DFT results

[LAK on r²SCAN geometries] a-InGaZnO4 (low density, 4.75 g/cc), O atom (bonded to 2 In and 1 Zn; 2.53 Å from the defect) at interstitial H (charge -1; as H on metal; nearest metals In at 1.9 Å, In at 2.1 Å, In at 2.8 Å, In at 2.8 Å and Zn at 2.9 Å) (remark: such values missed their lab check; a learned potential made the glass; the structure isn't a minimum in HSE06; usually not the lowest form at this charge): ¹⁷O quadrupolar coupling constant C_Q = 4.65 MHz